hcp Sc, pressure: 3 GPa by PBE -> dilatation ΔV/V -4.957 %
AlB₃N₃P (P3m1, no. 156), pressure: 1.5 GPa by PBE+D3(BJ) -> dilatation ΔV/V -0.891 %
ordered Sn₀.₂Ge₀.₄Si₀.₄ (R3m, no. 160), pressure: 1 GPa by PBE -> dilatation ΔV/V -1.582 %
Hf₄Nb (P3̄m1, no. 164), pressure: 2 GPa by LDA -> dilatation ΔV/V -1.518 %